Task: estimate the MACE-MPA-0 (machine-learned potential) result for AuPt (space group R3̄m).
Answer: formation energy 0.0 eV/atom

Q: What does rVV10 give for TlAgK₂I₄ (space group P2/m)?
A: The formation energy is -1.2 eV/atom.

Task: estimate the vdW-DF3-opt2 result for Cu₂LaSrAs₂ (space group P3̄m1).
Answer: formation energy -0.9 eV/atom

Task: estimate the GGA-PBEsol result for YMgNO (space group P4/mmm).
Answer: formation energy -2.2 eV/atom

Q: What does SCAN+rVV10 give for InLaAgSr (space group P4mm)?
A: The formation energy is -0.5 eV/atom.

Task: estimate the RPA@r2SCAN result for Rh₂RuTi₃ (space group P4/mmm).
Answer: formation energy -0.7 eV/atom

Task: estimate the r²SCAN result for VCu₂AgSe₄ (space group P4̄2m).
Answer: formation energy -0.5 eV/atom

Q: What does rMS-RPBEl give for Pt₂B (space group P6₃/mmc)?
A: The formation energy is -0.2 eV/atom.